DFT results

crystal  space group  functional  remark  mean Ga–neighbor distance (2 nearest neighbors) [Å]
Ga4N3As  No. 8  DFT-r2SCAN  -  2.002
Ta3GaB3  No. 44  DFT-r2SCAN  -  2.365
Y3LuGa4  No. 8  DFT-r2SCAN  doubtful: two programs disagree under PBEsol  2.595
CdGaBiTe2Se2  No. 5  DFT-PBEsol  -  2.535